Calculated properties

- monoclinic GaAl3As2P2 (Pm, #6), neutral P antisite on the Al site (site 3 of 3), 32-atom cell: HSE06@PBE calculated maximum bandgap in the neighbourhood of the Fermi energy 0.816 eV, calculated energy separation between the highest filled and lowest empty states 0.533 eV
- 1T-niobium ditelluride (P-3m1, #164), substitutional Bi impurity at the Nb site, 11.1% Bi: rev-vdW-DF2 (remark: doubtful: the cells may differ in a second way, such as a distortion that only some of them made, so their differences needn't come from the stated change) N(E) within ~0.4 eV of EF 0.528 states/eV per atom